compound & space group & system & theory & result & experiment \\
\hline
Gd$_3$Si$_2$O$_8$Br & Ima2 & - & DFT-r2SCAN & density 6.16 g/cm³; energy above competing phases 0 meV/atom; cohesive energy 6.63 eV/atom & - \\
Nb$_3$ScO$_9$ & C2/c & - & DFT-r2SCAN & density 3.28 g/cm³; energy above competing phases 148 meV/atom; cohesive energy 6.72 eV/atom & - \\
CdMg$_7$Ca$_{24}$O$_{32}$ & Fmmm & - & r2SCAN0 & density 3.60 g/cm³; energy above competing phases 82 meV/atom & - \\
TaSmB$_4$ & P6/mmm & - & r2SCAN+rVV10 & density 9.78 g/cm³; energy above competing phases -19 meV/atom; states at Fermi level 0.12 per eV per atom & - \\
Ir$_3$Si$_2$ & P-3m1 & - & DFT-PBEsol & density 15.00 g/cm³; energy above competing phases -49 meV/atom; states at Fermi level 0.20 per eV per atom & Ir3Si2 (hexagonal, P63/mmc): density = 15.22 g/cm³ \\
Al$_3$Zr$_3$C$_5$ & P6$_3$/mmc & - & DFT-r2SCAN & density 5.13 g/cm³; energy above competing phases -3 meV/atom; cohesive energy 6.68 eV/atom; states at Fermi level 0.08 per eV per atom & density = 5.02 g/cm³ (ceramic) \\
As$_2$SeS$_2$ & P2$_1$/c & - & r2SCAN+rVV10 & density 4.00 g/cm³; energy above competing phases -8 meV/atom; cohesive energy 3.17 eV/atom & - \\
Al$_{15}$Mg$_{24}$SbN$_{32}$ & P1 & no spin & r2SCANh & density 3.30 g/cm³ & - \\
Pd$_5$BaSi$_{12}$ & C2/m & - & DFT-r2SCAN & density 5.43 g/cm³; energy above competing phases 114 meV/atom; cohesive energy 4.64 eV/atom; states at Fermi level 0.26 per eV per atom & - \\
LiPr2NbO6 & P21/c & - & DFT-r2SCAN & density 6.25 g/cm³; energy above competing phases -3 meV/atom & - \\
Pt$_3$Co$_{13}$ & P-6m2 & - & DFT-r2SCAN & density 11.95 g/cm³; energy above competing phases 40 meV/atom; cohesive energy 4.95 eV/atom; states at Fermi level 0.82 per eV per atom & - \\
DyK$_2$Cl$_5$ & Pnma & - & r2SCAN+rVV10 & density 3.36 g/cm³; energy above competing phases -31 meV/atom & - \\
MoU$_2$ & I4/mmm & - & r2SCAN+rVV10 & density 16.92 g/cm³; energy above competing phases 100 meV/atom; cohesive energy 5.91 eV/atom; states at Fermi level 1.49 per eV per atom & - \\
GaNi$_2$Ge$_3$ & R3m & - & DFT-r2SCAN & density 7.46 g/cm³; energy above competing phases 39 meV/atom; cohesive energy 4.16 eV/atom; states at Fermi level 0.31 per eV per atom & - \\
Ru$_3$Mg$_2$O$_8$ & C2/m & - & r2SCAN+U & density 5.34 g/cm³; energy above competing phases 98 meV/atom & - \\
As2Se2S & Pnma & - & r2SCAN+rVV10 & density 4.81 g/cm³; energy above competing phases 53 meV/atom; cohesive energy 3.01 eV/atom & - \\
AlAuHg$_2$Se$_4$ & I-42m & - & r2SCAN+rVV10 & density 7.40 g/cm³; energy above competing phases 81 meV/atom; cohesive energy 2.86 eV/atom; states at Fermi level 0.00 per eV per atom & - \\
Ga$_{16}$CuPb$_7$Te$_{16}$Se$_{16}$ & C2 & - & DFT-PBEsol & density 6.24 g/cm³; energy above competing phases 40 meV/atom & - \\
Cd$_2$Ag & Fm-3m & - & DFT-r2SCAN & density 8.01 g/cm³; energy above competing phases 106 meV/atom; cohesive energy 1.62 eV/atom; states at Fermi level 0.40 per eV per atom & - \\
TiY$_2$O$_5$ & Cmc2$_1$ & - & DFT-r2SCAN & density 4.36 g/cm³; energy above competing phases 118 meV/atom; cohesive energy 7.00 eV/atom & - \\
Ba$_3$Ge$_5$ & Cmcm & - & DFT-r2SCAN & density 5.51 g/cm³; energy above competing phases 13 meV/atom; cohesive energy 3.83 eV/atom; states at Fermi level 0.44 per eV per atom & - \\
YPO$_4$ & P2$_1$/c & - & DFT-r2SCAN & density 4.48 g/cm³; energy above competing phases 38 meV/atom; cohesive energy 6.41 eV/atom & YPO4 (I41/amd): density = 4.31 g/cm³ \\
orthorhombic Nd2CuGe3 & Fmmm & - & DFT-r2SCAN & density 7.40 g/cm³; energy above competing phases -14 meV/atom; states at Fermi level 0.27 per eV per atom & - \\
Sc3Ga & P63/mmc & - & DFT-r2SCAN & density 4.03 g/cm³; energy above competing phases 27 meV/atom; cohesive energy 4.11 eV/atom; states at Fermi level 0.72 per eV per atom & - \\
ilmenite-type MnGeO3 & R-3 & - & r2SCAN+rVV10 & density 5.65 g/cm³; energy above competing phases -11 meV/atom; cohesive energy 5.17 eV/atom & MnGeO3 (orthopyroxene (enstatite type), Pbca): density = 4.777 g/cm³ (X-ray lattice constants) \\
W$_2$MnLi$_2$O$_8$ & P-1 & - & r2SCAN+U & density 6.68 g/cm³; energy above competing phases -3 meV/atom & - \\
Bi$_2$CdCa & I4/mmm & - & DFT-r2SCAN & density 8.03 g/cm³; energy above competing phases 22 meV/atom; cohesive energy 2.43 eV/atom; states at Fermi level 0.22 per eV per atom & - \\
WZnYNaO$_6$ & P2$_1$ & - & DFT-r2SCAN & density 6.60 g/cm³; energy above competing phases 24 meV/atom; cohesive energy 5.78 eV/atom & - \\
SnTiO$_3$ & I4/m & - & DFT-r2SCAN & density 4.95 g/cm³; energy above competing phases 51 meV/atom; cohesive energy 5.80 eV/atom & - \\
Ga$_2$Sc$_7$Te$_2$ & Imm2 & - & DFT-r2SCAN & density 4.70 g/cm³; energy above competing phases 17 meV/atom; cohesive energy 4.29 eV/atom; states at Fermi level 0.57 per eV per atom & - \\
In$_2$AgAsS$_2$ & I-4m2 & - & DFT-r2SCAN & density 5.09 g/cm³; energy above competing phases 33 meV/atom; cohesive energy 3.23 eV/atom & - \\
Ba3GeCl2 & C2/m & - & r2SCAN+rVV10 & density 4.27 g/cm³; energy above competing phases 31 meV/atom; cohesive energy 4.04 eV/atom & - \\